Calculated properties

According to PBE+D3(BJ), a nanosheet of monoclinic BiSbTe3 [C2/m] (1 layer) has a formation enthalpy of -0.1 eV atom⁻¹.

At the DFT (LDA) level, alpha-CuInSe2 shows a formation enthalpy of -0.4 eV atom⁻¹. As measured, it has a formation enthalpy of -200 kJ/mol, or -0.52 eV/atom.

At the DFT-PBEsol level, monoclinic ordered Rb0.5K0.5Cu3S2 [Cm] shows a formation enthalpy of -0.5 eV atom⁻¹.

According to MACE-MPA-0 (machine-learned potential), tetragonal ordered SrTi0.5Zr0.5O3 [P4/mmm] has a formation enthalpy of -3.3 eV atom⁻¹.

At the r2SCAN+D3(BJ)-ATM level, Mg2CdZn3O6 [C2] (remark: doubtful: it includes the strain energy of another functional's geometry) shows a formation enthalpy of -1.9 eV atom⁻¹.

According to BLYP, trigonal lanthanum yttrium oxide (LaYO3) [P3m1] (remark: doubtful: it includes the strain energy of another functional's geometry) has a formation enthalpy of -3.5 eV atom⁻¹.

According to DFT (LDA), a nanosheet of monoclinic indium gallium selenide (In5GaSe6) [Cm] (1 layer) (remark: doubtful: it includes the strain energy of another functional's geometry) has a formation enthalpy of -0.5 eV atom⁻¹.

At the DFT-PBEsol level, trigonal ordered Mg0.375Cd0.125Zn0.5O [P3m1] shows a formation enthalpy of -1.9 eV atom⁻¹.

At the DFT-PBEsol level, cubic copper tantalum selenide (Cu3TaSe4) [P-43m] shows a formation enthalpy of -0.5 eV atom⁻¹.

According to TPSS, monoclinic titanium ruthenium iridium oxide (TiRu2IrO8) [P2/m] (remark: doubtful: it includes the strain energy of another functional's geometry) has a formation enthalpy of -1.4 eV atom⁻¹.

According to DFT (LDA), a nanosheet of Sn4Pb3GeSe8 (remark: doubtful) has a formation enthalpy of -0.3 eV atom⁻¹.

At the PBE+D3(BJ) level, B1 BaS shows a formation enthalpy of -2.2 eV atom⁻¹. As measured, BaS (Fm-3m) has a formation enthalpy of -2.298 eV/atom (NaCl type, 298 K).

According to DFT-PBE, LaSi2TaO8 [I-4m2] has a formation enthalpy of -2.8 eV atom⁻¹.

According to DFT-PBE, Ca4As2Se [P-6m2] (remark: doubtful: it includes the strain energy of another functional's geometry) has a formation enthalpy of -1.2 eV atom⁻¹.

At the PBE+D3(BJ) level, monoclinic W2MoS4Se2 [Cm] shows a formation enthalpy of -0.9 eV atom⁻¹.

At the DFT-PBE level, Ga4Al2N3P3 [P3m1] (remark: doubtful: it includes the strain energy of another functional's geometry) shows a formation enthalpy of -0.4 eV atom⁻¹.